DFT results

With r2SCAN ΔSCF on r2SCAN+rVV10 geometries, we obtain for a surface Co atom (bonded to 9 Co, and to S of the adsorbate; 0.1 Å above the adsorbate-free surface's top heavy atom) beside intact adsorbed thiophene on pristine cobalt (0001) substrate (coverage 1.19 per nm²) (remark: its lab check passed, but had no case like this; at best metastable, as a reacted form is lower; about the mean of a spin-split line) a cobalt 2p3/2 core-electron binding energy shift (ΔCEBE) from the same level in the substrate of -0.12 eV, an initial-state Co 2p3/2 chemical shift referenced to the substrate signal of -0.24 eV and a Co 2p3/2 core-level shift from the substrate line (final-state part only) of 0.12 eV. Calculations on a Co atom (bonded to H and 4 C, and to 3 Rh of the surface) of intact adsorbed CoCp2 on pristine rhodium (111) substrate (coverage 1.01 per nm²) with r2SCAN ΔSCF on r2SCAN+rVV10 geometries (remark: not checked against measurements; partly dissociated, with a bond stretched by over 18%; includes a rearrangement of the slab; about the mean of a spin-split line; may include a change of magnetic state; less sure for a transition metal in a compound) yield a core-level Co 2p3/2 binding-energy shift (relative to Co bonded to 7 C in gaseous CoCp(CO)2, after adding the adsorbate-free surface's work function) of -3.32 eV and a final-state (screening) part of the Co 2p3/2 shift (relative to Co bonded to 7 C in gaseous CoCp(CO)2, after adding the adsorbate-free surface's work function) of -3.61 eV. Calculations on a surface Co atom (bonded to 7 Si, and to Ru of the adsorbate; 0.7 Å below the adsorbate-free surface's top heavy atom) beside intact adsorbed RuO4 on bare CoSi2(111), ending in a Si-Co-Si trilayer (coverage 0.91 per nm²) with RPBE ΔSCF on r2SCAN+rVV10 geometries (remark: its lab check passed, but had no case like this; partly dissociated, with a bond stretched by over 18%; may be in another magnetic state; at best metastable, as a reacted form is lower; a bond of the surface opens) yield a cobalt 2p3/2 core-electron binding energy shift (ΔCEBE) from the same level in the substrate of -0.22 eV.